Computed values

Na₄Br₃F (Pm-3m) | GGA-PBEsol (remark: doubtful) | directionally averaged hole effective mass (harmonic mean): 1.461 mₑ
halite (NaCl) | rSCAN | directionally averaged hole effective mass (harmonic mean): 1.314 mₑ
ZrPtGe (F-43m) | GGA-PBE | directionally averaged hole effective mass (harmonic mean): 0.375 mₑ
GaAl₂P₂As (I-4m2) | GGA-PBEsol | directionally averaged hole effective mass (harmonic mean): 0.257 mₑ | G_VRH: 45.33 GPa | Hill Young's modulus EH: 114.6 GPa | single-crystal elastic constant C11: 150.4 GPa | single-crystal elastic constant C12: 31.94 GPa